{"compound": "Ag2Al6Ga", "space_group": "#12", "method": "r2SCAN meta-GGA", "near-Fermi-level density of states (DOS, window half-width ≈ 0.2 eV) [states/eV per atom]": 0.331}
{"compound": "RuV4W", "space_group": "#123", "method": "r2SCAN meta-GGA", "near-Fermi-level density of states (DOS, window half-width ≈ 0.2 eV) [states/eV per atom]": 0.582}
{"compound": "Co2Pt (110)", "space_group": "#139", "system": "7.4 Å slab", "method": "HISS", "remark": "doubtful: it includes the strain energy of another functional's geometry", "surface energy [J m-2]": 1.45}
{"compound": "Hf2S4Se2Sn", "space_group": "#156", "system": "substitutional bismuth on the sulfur site (site 4 of 4), on 1 of 16 sublattice sites", "method": "MGGAC", "computed largest energy gap near the Fermi level [eV]": 0.500, "computed occupied-unoccupied gap [eV]": 0.000}
{"compound": "TaTe8Zr3", "space_group": "#166", "system": "nanosheet, 1-layer slab", "method": "r²SCAN+D3(BJ)", "cleaving energy [J m-2]": 0.35}
{"compound": "NdTlSe2", "space_group": "R-3m", "method": "MS0", "remark": "not the ground state; doubtful: the cell isn't fully relaxed", "max. atomic spin moment ms [μ_B]": 2.582}
{"compound": "Zn3SeTe2", "space_group": "Cc", "system": "(010) surface, 12.6 Å film", "method": "HISS+SOC", "computed bandgap energy [eV]": 2.61}
{"compound": "MgZn2-type KNa2 (10-10)", "system": "12.7 Å slab", "method": "DFT (PBEsol)", "remark": "doubtful", "near-Fermi-level density of states (DOS, window half-width ≈ 0.2 eV) [states/eV per atom]": 0.541}
{"compound": "GeI4Pb", "space_group": "#12", "system": "substitutional aluminum on the lead site, x_Al = 25%", "method": "HSE06 hybrid DFT", "computed largest energy gap near the Fermi level [eV]": 1.411, "computed occupied-unoccupied gap [eV]": 0.809, "net spin magnetisation per cell [μ_B]": 1, "max. atomic spin moment ms [μ_B]": 0.283}
{"compound": "As2BaHfO8", "space_group": "#12", "system": "substitutional nitrogen on the oxygen site (site 2 of 3), on 1 of 24 sublattice sites", "method": "DFT (PBEsol)", "net spin magnetisation per cell [μ_B]": 1}
{"compound": "Al3Cu2GaLa2Pt8", "space_group": "#6", "method": "PET-OMat-S (machine-learned potential)", "G_VRH [GPa]": 38.81, "Young's modulus E in the Hill approximation [GPa]": 105.8, "highest Γ-point phonon frequency of the simulation cell [1/cm]": 308.6, "excess enthalpy over a mechanical mixture of R-3m LaPt4CuAl2 and R-3m LaPt4CuGa2 [meV atom⁻¹]": -0.380, "Poisson's ratio from the Hill-averaged bulk and shear moduli": 0.364, "isotropic aggregate VP [km/s]": 3.821}
{"compound": "Mg4Zn5Zr", "space_group": "#123", "method": "WC", "remark": "doubtful", "near-Fermi-level density of states (DOS, window half-width ≈ 0.2 eV) [states/eV per atom]": 0.325}